Task: estimate the HSE06 with spin–orbit coupling result for ThNiSn (space group F-43m).
Answer: intrinsic charge-carrier density (ni, 300 K) 4.1e+17 cm^-3, intrinsic charge-carrier density (ni, 600 K) 9e+18 cm^-3 and intrinsic charge-carrier density (ni, 900 K) 3.6e+19 cm^-3

Task: estimate the r2SCAN+U result for rhombohedral NiIn₂SnO₆ (space group R3, rhombohedral).
Answer: square root of the c-axis mean-square displacement (MSD) of Ni at 298 K 0.071 Å, u_rms of Ni perpendicular to c at 298 K 0.065 Å, square root of the c-axis mean-square displacement (MSD) of In at 298 K 0.069 Å, u_rms of In perpendicular to c at 298 K 0.062 Å, square root of the c-axis mean-square displacement (MSD) of Sn at 298 K 0.061 Å and u_rms of Sn perpendicular to c at 298 K 0.057 Å

Q: What does r²SCAN give for the Y 3d photoelectron line of rhombohedral La₃YO₆ (space group R-3, rhombohedral) (reference: yttrium, in space group 194)?
A: The core-level-to-VBM binding energy difference is 154.40 eV, the core-level binding energy shift is -1.40 eV, the core-level shift in the initial-state approximation is -3.75 eV and the final-state contribution to the core-level shift is 2.36 eV.

Q: What does r²SCAN give for orthorhombic CuCrSnS₄ (space group Imma, orthorhombic) (evaluated at temperature T = 600 K)?
A: The median mean free path of heat carriers is 86 nm, the median heat-carrier speed is 2.9 km s⁻¹ and the τ_median of heat-conducting phonons is 23 ps.

Q: What does r2SCAN+rVV10 give for monoclinic Ba₄SeS₃ (space group P2/m, monoclinic) (evaluated at temperature T = 300 K)?
A: The lattice thermal conductivity along the a axis is 3.6 W/m·K, the b-direction phonon thermal conductivity kph is 4.0 W/m·K and the κL,c is 4.2 W/m·K.

Q: What does r²SCAN give for orthorhombic LiDyO₂ (space group Pnma, orthorhombic)?
A: The u_rms(O) along a at 298 K is 0.078 Å, the rms displacement u_rms of O along [010] at T = 298 K is 0.078 Å and the square root of the c-axis mean-square displacement (MSD) of O at 298 K is 0.076 Å.

Q: What does r2SCAN+U and HSE06 give for hexagonal potassium nickel trichloride (KNiCl₃) (space group P6₃cm, hexagonal)?
A: The maximum e33 over all directions is 0.26 C/m², the piezoelectric coefficient d33 maximized over crystal orientation is 5.1 pC/N, the magnitude of the piezoelectric charge constant under hydrostatic pressure is 3.8 pC/N, the maximum g33 over all directions is 62.5 mV m/N, the maximum thickness-shear-mode (TSM) coupling coefficient k² is 0.5 % and the maximum effective transverse piezoelectric stress constant of a clamped thin film is 0.03 C/m².

Q: What does r2SCAN and r2SCAN+rVV10 give for orthorhombic Ba₃Al₂P₄ (space group Pnma, orthorhombic)?
A: The electronic dielectric constant is 7.83, the ionic contribution to the dielectric constant is 9.80, the optical index n is 2.80, the birefringence is 0.086, the normal-incidence reflectance below the band gap is 0.224 and the electronic polarisability is 40.3 Å³ per formula unit.